- Zn₆Mg₆Ca (space group P6/mmm, hexagonal), neutral vacancy on the Mg sublattice (12-fold site), 39-atom cell: DFT-r2SCAN density of states within about 0.4 eV of the Fermi energy 0.330 states/eV per atom
- Sc₆AsS₅ (space group C2/m, monoclinic): DFT-PBEsol density of states within about 0.4 eV of the Fermi energy 0.468 states/eV per atom
- Pt₂SrO₆ (space group P3̄1m, trigonal), neutral vacancy on the Pt sublattice, 27-atom cell: SG4 density of states within about 0.4 eV of the Fermi energy 0.864 states/eV per atom
- UO2 (space group Fm-3m), neutral Cu interstitial, 24-atom cell: DFT-r2SCAN (remark: doubtful) density of states within about 0.4 eV of the Fermi energy 1.383 states/eV per atom, DOS spin polarization near EF 97.18 %